DFT results

SiC in F-43m, Sb on Si's site at the antiphase boundary on (110), after sliding sideways from the ideal structure, charge +1 by r²SCAN (remark: not checked against measurements; the reference site may not be converged) -> segregation energy (on the site nearest the fault plane, negative if bound) -0.556 eV
cubic Al in Fm-3m, Al-site Pd at the (111) ISF by RPBE on rescaled r²SCAN geometries (VASP) (remark: not checked against measurements) -> segregation energy (on the site nearest the fault plane, negative if bound) 0.055 eV, segregation energy (on the lowest site near the fault, negative if bound) -0.047 eV